First-principles data

With PBE0-D3(BJ)//ωB97X-D3(BJ), we obtain for the gas-phase ion-pair formation e⁻ + MoCp2(OH)2 → MoCp2(OH)⁺ + OH⁻ + e⁻ (remark: not checked against measurements) a thermochemical threshold at 0 K of 6.90 eV.
With ωB97M-V//ωB97X-D3(BJ), we obtain for the dissociative (e,2e) reaction of gas-phase CoF2Cl leading to neutral CoFCl and the F⁺ ion (remark: not checked against measurements) a thermochemical threshold at 0 K of 20.29 eV.
With r2SCAN-D4//ωB97X-D3(BJ), we obtain for dissociative electron ionisation of an isolated TiHF2 molecule into TiF2⁺, atomic hydrogen and 2 outgoing electrons (remark: not checked against measurements) a thermochemical threshold at 0 K of 10.63 eV.
Calculations on the gas-phase dissociative electron attachment e⁻ + SiMe(NHMe) → Si(NHMe)⁻ + CH3 with r2SCAN-D4//ωB97X-D3(BJ) (remark: not checked against measurements; a ground state's spin is unsure) yield a thermochemical threshold at 0 K of 2.66 eV.
With ωB97M-V//ωB97X-D3(BJ), we obtain for the gas-phase dissociative ionization e⁻ + Nb(NMe2) → Nb⁺ + NMe2 + 2 e⁻ (remark: not checked against measurements; unsure, as CCSD(T) disagrees; an atom's spin-orbit lowering may be too small) a thermochemical threshold at 0 K of 9.93 eV.
Calculations on the gas-phase dissociative ionization e⁻ + ZrCpH → ZrH⁺ + Cp + 2 e⁻ with ωB97M-V//ωB97X-D3(BJ) (remark: not checked against measurements; unsure, as CCSD(T) disagrees) yield a thermochemical threshold at 0 K of 11.15 eV.
With PBE0-D3(BJ)//ωB97X-D3(BJ), we obtain for the gas-phase ion-pair formation e⁻ + Mg(OH)(OiPr) → Mg(OH)⁻ + OiPr⁺ (rearranged) + e⁻ (remark: not checked against measurements) a thermochemical threshold at 0 K of 8.38 eV.
Calculations on the gas-phase dissociative electron attachment e⁻ + TaF4(NHtBu) → TaF4 + NHtBu⁻ with r2SCAN-D4//ωB97X-D3(BJ) (remark: not checked against measurements) yield a thermochemical threshold at 0 K of 3.28 eV.
With B2GP-PLYP-D3(BJ)//ωB97X-D3(BJ), we obtain for gas-phase CO⁺ formation via e⁻ + Ru(CO)2(NH3) → Ru(CO)(NH3) + CO⁺ + 2e⁻ (remark: not checked against measurements) a thermochemical threshold at 0 K of 16.37 eV.
With ωB97M-V//ωB97X-D3(BJ), we obtain for the gas-phase dissociative ionization e⁻ + ZnMe(StBu) → ZnMe⁺ + StBu + 2 e⁻ (remark: not checked against measurements) a thermochemical threshold at 0 K of 10.75 eV.
With B2GP-PLYP-D3(BJ)//ωB97X-D3(BJ), we obtain for the polar dissociation of an isolated MgI(OH) molecule to Mg(OH)⁺ and I⁻ by electron impact (remark: not checked against measurements) a thermochemical threshold at 0 K of 7.97 eV.
Calculations on the gas-phase dissociative ionization e⁻ + AlMe3(thf) → AlMe3⁺ + THF + 2 e⁻ (thf: tetrahydrofuran) with r2SCAN-D4//ωB97X-D3(BJ) (remark: not checked against measurements) yield a thermochemical threshold at 0 K of 9.63 eV.
With r2SCAN-D4//ωB97X-D3(BJ), we obtain for gas-phase PH3⁺ formation via e⁻ + Ru(CO)3(PH3) → Ru(CO)3 + PH3⁺ + 2e⁻ (remark: not checked against measurements) a thermochemical threshold at 0 K of 11.28 eV.
With PBE0-D3(BJ)//ωB97X-D3(BJ), we obtain for the gas-phase dissociative ionization e⁻ + CF3OCH3 → CF3O⁺ (much stretched) + CH3 + 2 e⁻ (parent molecule: methyl trifluoromethyl ether) (remark: DFT may falsely share the charge between the ion's pieces) a thermochemical threshold at 0 K of 16.71 eV.
With CCSD(T)//ωB97X-D3(BJ), we obtain for the gas-phase ion-pair formation e⁻ + HfEtCl → HfEt⁺ (rearranged) + Cl⁻ + e⁻ (remark: not checked against measurements; the spin-orbit correction may lower a closed shell slightly too much) a thermochemical threshold at 0 K of 8.16 eV.
Calculations on the gas-phase electron-impact dissociative ionization CaS + e⁻ → S⁺ + Ca + 2e⁻ with r2SCAN-D4//ωB97X-D3(BJ) (remark: not checked against measurements) yield a thermochemical threshold at 0 K of 14.32 eV.
Calculations on the gas-phase dissociative ionization e⁻ + PhNHMe → C7H8N (SMILES C[N]c1ccccc1) + H⁺ + 2 e⁻ (parent molecule: N-methylaniline) with PBE0-D3(BJ)//ωB97X-D3(BJ) yield a thermochemical threshold at 0 K of 17.29 eV.
With r2SCAN-D4//ωB97X-D3(BJ), we obtain for the gas-phase dissociative electron attachment e⁻ + TiCpMe3 → TiMe3⁻ + Cp (remark: not checked against measurements; a ground state's spin is unsure) a thermochemical threshold at 0 K of 3.34 eV.
Calculations on the gas-phase dissociative ionization e⁻ + InMe3(OMe2) → InMe2(OMe2) + CH3⁺ + 2 e⁻ with ωB97M-V//ωB97X-D3(BJ) (remark: not checked against measurements) yield a thermochemical threshold at 0 K of 12.59 eV.
Calculations on the gas-phase dissociative ionization e⁻ + GaBr3(CO) → GaBr2(CO)⁺ + Br + 2 e⁻ with r2SCAN-D4//ωB97X-D3(BJ) (remark: not checked against measurements) yield a thermochemical threshold at 0 K of 10.96 eV.
With B2GP-PLYP-D3(BJ)//ωB97X-D3(BJ), we obtain for the Fe(OAc) + rearranged OAc⁺ + 2e⁻ channel in the electron ionization of gas-phase Fe(OAc)2 (remark: not checked against measurements; a ground state's spin is unsure) a thermochemical threshold at 0 K of 12.49 eV.
With r2SCAN-D4//ωB97X-D3(BJ), we obtain for the polar dissociation of an isolated ZnCl(OH) molecule to Zn(OH)⁺ and Cl⁻ by electron impact (remark: not checked against measurements) a thermochemical threshold at 0 K of 9.74 eV.
With PBE0-D3(BJ)//ωB97X-D3(BJ), we obtain for the gas-phase dissociative electron attachment e⁻ + MnOF2 → MnOF⁻ + F (remark: not checked against measurements; the double hybrid and the other functionals disagree) a thermochemical threshold at 0 K of 1.76 eV.
Calculations on the gas-phase dissociative ionization e⁻ + SnH2(thf) → SnH(thf)⁺ + H + 2 e⁻ (thf: tetrahydrofuran) with r2SCAN-D4//ωB97X-D3(BJ) (remark: not checked against measurements) yield a thermochemical threshold at 0 K of 8.52 eV.
Calculations on the electron-impact fragmentation of ScCl2(NCO) gas into the positive ion ScCl2⁺ and the negative ion NCO⁻ with CCSD(T)//ωB97X-D3(BJ) (remark: not checked against measurements) yield a thermochemical threshold at 0 K of 8.95 eV.
With PBE0-D3(BJ)//ωB97X-D3(BJ), we obtain for the gas-phase dissociative electron attachment e⁻ + SnCl3(NCO) → SnCl3 + NCO⁻ (remark: not checked against measurements) a thermochemical threshold at 0 K of -0.01 eV.
Calculations on dissociative electron ionisation of an isolated SiFClBr2 molecule into SiClBr2⁺, atomic fluorine and 2 outgoing electrons with ωB97M-V//ωB97X-D3(BJ) (remark: not checked against measurements) yield a thermochemical threshold at 0 K of 14.10 eV.
With r2SCAN-D4//ωB97X-D3(BJ), we obtain for dissociative electron ionisation of an isolated TeI4 molecule into TeI3⁺, atomic iodine and 2 outgoing electrons (remark: not checked against measurements) a thermochemical threshold at 0 K of 8.47 eV.
With r2SCAN-D4//ωB97X-D3(BJ), we obtain for gas-phase NH3⁺ formation via e⁻ + AlCl(NH3) → AlCl + NH3⁺ + 2e⁻ (remark: not checked against measurements) a thermochemical threshold at 0 K of 10.44 eV.
With r2SCAN-D4//ωB97X-D3(BJ), we obtain for the dissociative attachment process e + MoO2Br → Br⁻ + MoO2 in the gas phase (remark: not checked against measurements) a thermochemical threshold at 0 K of 0.71 eV.
Calculations on the polar dissociation of an isolated SI2 molecule to SI⁺ and I⁻ by electron impact with CCSD(T)//ωB97X-D3(BJ) (remark: not checked against measurements) yield a thermochemical threshold at 0 K of 7.59 eV.
Calculations on dissociative electron ionisation of an isolated SnH2(NH3) molecule into SnH(NH3)⁺, atomic hydrogen and 2 outgoing electrons with B2GP-PLYP-D3(BJ)//ωB97X-D3(BJ) (remark: not checked against measurements) yield a thermochemical threshold at 0 K of 8.72 eV.